r2SCAN+rVV10 run on C6H12N2O4Pd (space group P-1, No. 2) finished: elastic constant (C11) = 24.2 GPa, elastic constant (C12) = 13.5 GPa, elastic constant (C13) = 14.9 GPa, elastic constant (C22) = 29.9 GPa, elastic constant (C23) = 9.3 GPa, elastic constant (C33) = 47.1 GPa
r²SCAN run on PdAg2Au4 (space group Cmmm, No. 65) finished: electrons per atom (filled shells, Pd 4d) = 9.4, band centre from the Fermi level (filled shells, Pd 4d) = -2.11 eV, electrons per atom (filled shells, Ag 4d) = 9.9, band centre from the Fermi level (filled shells, Ag 4d) = -4.60 eV, electrons per atom (filled shells, Au 5d) = 9.8, band centre from the Fermi level (filled shells, Au 5d) = -4.24 eV